First-principles data

Formula  Space group  Theory  Result
TiTaP2  P-3m1  r²SCAN  absolute value of the nuclear quadrupole coupling constant of tantalum 1521 MHz; highest ν_NQR(Ta) 326 MHz; principal component of the electric field gradient at the phosphorus site 0.26 ×10²¹ V/m²; P-site field-gradient asymmetry parameter 0.00
Ca₂P₆O₁₇  #4  r²SCAN  me* at 10° from a 0.64 mₑ; effective mass of electrons in the plane perpendicular to that direction 0.55 mₑ